Simulation summary

According to vdW-DF2, SiH2(NEt2)2 adsorbed on Ru(0001), with a quarter layer of O in hcp hollows (2×2) (coverage 0.57 per nm², intact) (remark: partly dissociated, with a bond stretched by over 18%; at best metastable, as a reacted form is lower in r2SCAN+rVV10; a bond of the surface opens) has a shortest bond length between an Si atom of the adsorbate and an Ru atom of the surface of 2.38 Å.